Computed values

We ran DFT (r2SCAN) on NaSrGeNbO6 [F-43m] (remark: doubtful) and found that its hole mass (harmonic mean over directions) is 1.338 m_e.
When BeO [P42/mnm] (-2% uniaxial strain along [100]) is calculated with DFT (LDA), the hole mass (harmonic mean over directions) is 1.374 m_e.
We ran TM on lithium cyanide [Pnma] (+3.6% shear strain between [001] and [010]) (remark: doubtful) and found that its hole mass (harmonic mean over directions) is 5.248 m_e.
When NaRhS2 [P-3m1] is calculated with r²SCAN+SOC, the hole mass (harmonic mean over directions) is 1.355 m_e.
We ran r²SCAN+D4 on LaAlP2O6 [R-3m] (remark: doubtful) and found that its hole mass (harmonic mean over directions) is 1.982 m_e.
When AgTeO3 [P21/m] is calculated with DFT (r2SCAN), the hole mass (harmonic mean over directions) is 2.548 m_e.
When Ge2OF2 [P42/nmc] is calculated with DFT (r2SCAN) (remark: doubtful: it relaxed to a cell whose proportions differ from the given one's by over 8%), the hole mass (harmonic mean over directions) is 1.081 m_e.
When ordered Sr2Zn0.5Cd0.5Si2OS6 [P-4] is calculated with DFT (r2SCAN) (remark: doubtful), the hole mass (harmonic mean over directions) is 1.323 m_e.
When SnBi2PbO6 [R3] (on the lattice of FeBi2PbO6) is calculated with DFT-PBEsol, the hole mass (harmonic mean over directions) is 0.865 m_e.
When Li2Ti7Nb6O30 [P3] (-1.5% uniaxial strain along [1-100]) is calculated with DFT-PBEsol (remark: doubtful), the hole mass (harmonic mean over directions) is 3.584 m_e.
We ran DFT (LDA) on ordered Ta0.5Nb0.5I3Br [C2] (+1.5% uniaxial strain along [010], other dimensions held) (remark: doubtful) and found that its hole mass (harmonic mean over directions) is 0.865 m_e.
When YLuO3 [R-3c] is calculated with DFT (r2SCAN), the hole mass (harmonic mean over directions) is 0.916 m_e.